First-principles data

Compound, Case, Theory, Remark, Result
a-SiO2 slab with 4.1 surface OH per nm², "tricarbonyl(trimethylenemethane)ruthenium adsorbed on a full inhibitor layer of (tert-butyl)(dimethylamino)dimethylsilane (bound by SiMe2(tBu)(NMe2) + H* → SiC6H15* + C2H7N; 2.1 per nm²), lateral cell area: 1.45 nm²", transition-state theory on HSE06-D3(BJ)//r2SCAN+rVV10, not checked against measurements; one patch of a glass that a learned potential made; the slab has a lower form; with estimated vibrations, Arrhenius activation energy for molecular desorption (250 °C) 0.57 eV; log10 of the molecular desorption rate constant in s⁻¹ at 150 °C 10.7; log10 of the molecular desorption rate constant in s⁻¹ at 250 °C 12.0; log10 of the molecular desorption rate constant in s⁻¹ at 350 °C 12.9
"bare cubic TaN(100), distorted", "bis(2,4-dimethylpentadienyl)ruthenium adsorbed, lateral cell area: 1.54 nm²", transition-state theory on optB88-vdW//r2SCAN+rVV10, not checked against measurements; includes a rearrangement of the surface; its electronic state is in doubt; the adsorbed molecule has a nearly broken bond; the ideal slab's distortion is peculiar to this cell, Arrhenius activation energy for molecular desorption (250 °C) 4.30 eV; log10 of the molecular desorption rate constant in s⁻¹ at 150 °C -31.1; log10 of the molecular desorption rate constant in s⁻¹ at 250 °C -21.3; log10 of the molecular desorption rate constant in s⁻¹ at 350 °C -14.7; log10 of the molecular desorption rate constant in s⁻¹ at 450 °C -9.9
amorphous Si3N4 with 4.3 NH2 and 4.3 NH per nm², "SnCl4 adsorbed, 1.16 nm² cell", transition-state theory on r2SCAN+rVV10, not checked against measurements; one patch of a glass that a learned potential made; the slab has a lower form, "Arrhenius activation energy for molecular desorption (250 °C) 1.49 eV; log₁₀ of the Arrhenius prefactor for desorption of the intact molecule, in s⁻¹, at 250 °C 17.9; log10 of the molecular desorption rate constant in s⁻¹ at 150 °C 0.1; log10 of the molecular desorption rate constant in s⁻¹ at 250 °C 3.5; log10 of the molecular desorption rate constant in s⁻¹ at 350 °C 5.8; log10 of the molecular desorption rate constant in s⁻¹ at 450 °C 7.5"
TiN(111) + 1 ML O (next-layer N sites) + 1/3 ML H (on O), "(cyclopentadienyl)trimethoxohafnium adsorbed, lateral cell area: 0.93 nm²", transition-state theory on r2SCAN+rVV10, not checked against measurements; crowded by its periodic images, "Arrhenius activation energy for molecular desorption (250 °C) 1.64 eV; log₁₀ of the Arrhenius prefactor for desorption of the intact molecule, in s⁻¹, at 250 °C 22.0; log10 of the molecular desorption rate constant in s⁻¹ at 150 °C 2.5; log10 of the molecular desorption rate constant in s⁻¹ at 250 °C 6.2; log10 of the molecular desorption rate constant in s⁻¹ at 350 °C 8.8; log10 of the molecular desorption rate constant in s⁻¹ at 450 °C 10.6"
amorphous MoO3 with 4.1 × 10¹⁴ OH/cm² (model of Mo native oxide), "HfCl4 adsorbed, lateral cell area: 1.46 nm²", transition-state theory on optB88-vdW//r2SCAN+rVV10, not checked against measurements; one patch of a glass that a learned potential made, Arrhenius activation energy for molecular desorption (250 °C) 0.97 eV; log10 of the molecular desorption rate constant in s⁻¹ at 150 °C 5.6; log10 of the molecular desorption rate constant in s⁻¹ at 250 °C 7.9; log10 of the molecular desorption rate constant in s⁻¹ at 350 °C 9.4; log10 of the molecular desorption rate constant in s⁻¹ at 450 °C 10.4
a-HfO2 slab with 6.7 surface OH per nm², "methoxo(methyl)bis(methylcyclopentadienyl)hafnium adsorbed on a full inhibitor layer of trimethoxy(propyl)silane (bound by Si(nPr)(OMe)3 + H* → SiC5H13O2* + CH4O; 2.5 per nm²), less one molecule per cell,, lateral cell area: 1.19 nm²", transition-state theory on HSE06-D3(BJ)//r2SCAN+rVV10, not checked against measurements; one patch of a glass that a learned potential made; with estimated vibrations, Arrhenius activation energy for molecular desorption (250 °C) 1.10 eV; log10 of the molecular desorption rate constant in s⁻¹ at 150 °C 5.7; log10 of the molecular desorption rate constant in s⁻¹ at 250 °C 8.2; log10 of the molecular desorption rate constant in s⁻¹ at 350 °C 9.9
bare Mo(110) surface, "MoCl5 adsorbed on a full inhibitor layer of acetone (bound by acetone → C3H5O* + ½ H2; 4.6 per nm²), lateral cell area: 1.54 nm²", transition-state theory on rev-vdW-DF2//r2SCAN+rVV10, "not checked against measurements; each molecule is taken to wait as the bound ion; the adsorbed precursor is ionized, so this holds only at about one per cell; with estimated vibrations", Arrhenius activation energy for molecular desorption (400 °C) 1.30 eV; log10 of the molecular desorption rate constant in s⁻¹ at 250 °C 4.2; log10 of the molecular desorption rate constant in s⁻¹ at 400 °C 7.1; log10 of the molecular desorption rate constant in s⁻¹ at 550 °C 8.8
a-Al2O3 slab with 7.2 surface OH per nm², "bis(cyclopentadienyl)dimethylhafnium adsorbed, lateral cell area: 1.11 nm²", transition-state theory on r2SCAN+rVV10, not checked against measurements; includes a surface proton's move; one patch of a glass that a learned potential made; the slab has a lower form, "Arrhenius activation energy for molecular desorption (250 °C) 0.87 eV; log₁₀ of the Arrhenius prefactor for desorption of the intact molecule, in s⁻¹, at 250 °C 19.8; log10 of the molecular desorption rate constant in s⁻¹ at 150 °C 9.3; log10 of the molecular desorption rate constant in s⁻¹ at 250 °C 11.3; log10 of the molecular desorption rate constant in s⁻¹ at 350 °C 12.7"